Calculated properties

ωB97M-V/SMD//B3LYP-D4 predicts that the intermediate in the aqueous cleavage of the Ti-N bond of TiF3-NHTi(OH)3 (a cluster model of the oxidised surface of a nitride of Ti) by F⁻ (3 further explicit waters, etchant at 1 mol/L, a path on which the metal first binds the new group; at this point: with the bond whole and a new group other than water on the metal) has a Wiberg bond order (WBO) of the titanium–nitrogen bond to the leaving group of 0.51, an intrinsic atomic orbital partial charge on the central titanium atom of 1.64 e, an IAO atomic charge on the departing N atom of -0.96 e and a Wiberg bond index of the newly formed Ti–O bond of 0.35.
ωB97M-V/SMD//B3LYP-D4 predicts that the second transition state in the aqueous cleavage of the Ti-N bond of TiF3-NHTi(OH)3 (a cluster model of the oxidised surface of a nitride of Ti) by H2O2 (keeping its O-O bond) (3 further explicit waters, etchant at 1 mol/L, a path on which the metal first binds the new group; at this point: H transfer) has a Wiberg bond order (WBO) of the titanium–nitrogen bond to the leaving group of 0.41, an intrinsic atomic orbital partial charge on the central titanium atom of 1.60 e and an IAO atomic charge on the departing N atom of -0.92 e.